Computed values

Q: What does SCAN give for VNbTi2S8 [Pmmm, #47] (strained +3% in shear between [010] and [100])?
A: The net spin moment is 0.1 μB per atom.

Q: What does DFT (PBEsol) give for Mn2Ba3S8 [R-3m, #166] (remark: not the ground state)?
A: The net spin moment is 0.3 μB per atom.

Task: estimate the rSCAN result for fcc nickel.
Answer: net spin moment 0.7 μB per atom
Experiment gives Ni (Fm-3m) a saturation moment per atom of 0.6 μB (bulk value).

Task: estimate the PBE+U result for Li3CuV2O6 [C2/m].
Answer: net spin moment 0.2 μB per atom